Crystal	Symmetry	System	Method	Cell volume per atom [Å³/atom]
monoclinic Ta4WTiC6 (tantalum tungsten titanium carbide)	C2/m, no. 12	biaxially strained by +1.2% in the (100) plane	vdW-DF-cx	10.9
Pb3ZrTi2O9	P4mm	-	DFT (PBE)	14.3